Computed values

Formula & Symmetry & Functional & Remark & net magnetic moment μ [μB/atom] \\
\hline
Sr5Mn5O13 & P4/m & r²SCAN+U & - & 0.00 \\
Hf2Sn & P63/mmc & r²SCAN+rVV10 & - & 0.00 \\
CaPtAl & Pnma & DFT (r2SCAN) & - & 0.00 \\
Sc2GeI2 & R-3m & r²SCAN+D4 & - & 0.00 \\
Sr$_2$Ni & #12 & DFT (r2SCAN) & the magnetic order is undecided & 0.08 \\
Al$_5$As$_3$S$_3$ & #8 & DFT (r2SCAN) & - & 0.00 \\
MnCo & #166 & DFT (r2SCAN) & the magnetic order is undecided & 0.00 \\
CaSb$_3$O$_6$ & #148 & r²SCAN+rVV10 & - & 0.00 \\
CuInSiSe4 & I-4 & DFT (r2SCAN) & - & 0.00 \\
LiSrMgSiN3 & C2/m & DFT (r2SCAN) & - & 0.00 \\
chalcopyrite CuAlSe$_2$ & - & B3LYP & - & 0.00 \\
Zr$_9$W$_4$Fe & #194 & DFT (r2SCAN) & - & 0.00 \\
Li$_3$BN$_2$ & #136 & optB86b-vdW & - & 0.00 \\
CoNi$_4$H & #10 & DFT (r2SCAN) & - & 0.69 \\
Y2FeCrO6 & P21/c & r²SCAN+U & - & 0.20 \\
Zr$_5$Ge$_4$ & #92 & DFT (r2SCAN) & - & 0.00 \\